Calculated properties

low quartz (O2Si) (-1.2% biaxial strain parallel to (0001)) was studied in non-SCC DFTB (tight binding), where its strain energy Es equals 0.863 meV/atom and its ⟨σ∥⟩ (tension positive) equals -0.949 GPa. Fe13Ge3 in Pm-3m was studied in DFT-PBE (remark: doubtful: it includes the strain energy of another functional's geometry), where its formation energy per atom equals -0.01 eV atom⁻¹. Within DFT-PBEsol, a sheet of GaTe2Tl (uniaxial strain of +1.5% in the sheet plane, transverse to the shortest primitive vector) is found to have a strain energy Es of 1.076 meV/atom and a uniaxial stress as force per unit width (positive for tension) of 0.651 N/m. GeSSeSn in Pm (-1.5% biaxial strain parallel to (001)) was studied in DFT (LDA), where its computed bandgap equals 0.34 eV. Within DFT-PBE, O8RuTiW2 in P2/m is found to have a mean density of states in a window of roughly ±0.4 eV centred on EF of 0.452 states/eV per atom. Al2AsBi in P-4m2 (on the lattice of Al2AsSb) was studied in SevenNet-0+D3(BJ) (machine-learned potential), where its bulk modulus B equals 70 GPa. Pb3Y in Pm-3m was studied in PET-OMat-S (machine-learned potential), where its single-crystal elastic constant C11 equals 44.53 GPa, its single-crystal elastic constant C12 equals 47.93 GPa and its single-crystal elastic constant C44 equals 12.48 GPa. antifluorite Mg2Pb was studied in vdW-DF2, where its lowest optical phonon frequency at Γ (imaginary shown as negative) equals 137.9 cm⁻¹.